BiSbTe3 (No. 160), ultrathin sheet, 1L
functional: PBE+D3(BJ)
remark: doubtful
electron affinity: 4.3 eV

In3GaAs2Sb2 (Cm), (010) surface, 8.8 Å film
functional: GGA-PBEsol
electron affinity: 4.0 eV

Si2CGe (No. 160)
functional: PW91
remark: doubtful: it includes the strain energy of another functional's geometry
formation energy: 0.4 eV per atom

Al4Y (No. 74)
functional: GGA-PBEsol
density of states within about 0.4 eV of the Fermi level: 0.303 states/eV per atom

Sn2SeTe (R-3m), (11-20) surface, 4.4 Å film
functional: GGA-PBE
ionization potential: 4.8 eV

hafnium germanate (HfGeO4) (No. 65), neutral H_i center, 24-atom host supercell
functional: GGA-PBE
calculated widest gap near the Fermi level: 1.742 eV
calculated gap between filled and empty levels: 0.000 eV

CrMo3C2N2 (P-3m1), O substituting for N, 1 in 8
functional: LAK
remark: doubtful: it includes the strain energy of another functional's geometry
substitution energy: -1.7 eV

ordered Si0.5Sn0.5 (No. 160), P_Si center (next to 4 Sn), 25% P substitution
functional: MS2
density of states within about 0.4 eV of the Fermi level: 0.169 states/eV per atom